Simulation summary

crystal  space group  functional  result
Sc2Pt2Zn3  C2/m  r2SCAN  elastic stiffness constant C44 67.1 GPa; elastic stiffness constant C55 50.9 GPa; elastic stiffness constant C66 31.4 GPa; elastic stiffness constant C15 -4.0 GPa; elastic stiffness constant C25 4.5 GPa; elastic stiffness constant C35 17.3 GPa
Hf2CuSi  P2_1/m  r2SCAN  Hf 5d electron count per atom (filled states) 3.1; centre of gravity of the occupied Hf 5d states with respect to the Fermi energy -1.95 eV; Cu 3d electron count per atom (filled states) 9.6; centre of gravity of the occupied Cu 3d states with respect to the Fermi energy -3.80 eV; Si 3p electron count per atom (filled states) 3.2; centre of gravity of the occupied Si 3p states with respect to the Fermi energy -3.10 eV